amorphous mixed oxide of indium, gallium and zinc in the atomic proportions 5:1:6, O atom (bonded to 1 In and 3 Zn; 3.88 Å from the defect) at an O vacancy (charge +2; the missing O was bonded to 2 In and 2 Zn; nearest metals In at 2.2 Å, Zn at 2.2 Å, Zn at 2.2 Å, In at 2.3 Å and Zn at 3.6 Å) / r²SCAN (remark: such values missed their lab check; a learned potential made the glass; includes a lasting rearrangement of the glass) / quadrupole coupling C_Q of ¹⁷O 1.50 MHz / field-gradient asymmetry η 0.69